Computed values

## trigonal ZnS (zinc monosulfide) [P3m1], +2.4% biaxial strain in the (0001) plane, other dimensions held
Stillinger-Weber (force field) results
energy relative to the unstrained cell: 10.92 meV/atom
mean in-plane stress, positive in tension: 3.595 GPa

## rhombohedral Sc4GaN5 [R-3m]
PBEsol results
volume: 10.8 Å³ per atom

## InAl2GaAsBi3 [Pm], on the lattice of InAl2GaAsSb3
PET-MAD-S 1.6 (machine-learned potential) results
remark: without LO-TO splitting
top optical phonon: 342 cm⁻¹

## tetragonal In2S2Te [I41md]
r2SCAN+D3(BJ) results
volume: 31.1 Å³ per atom